Within DFT-r2SCAN, cubic perovskite rubidium lead trichloride is found to have a theoretical smallest valence-to-conduction band gap at the same k-point of 2.452 eV.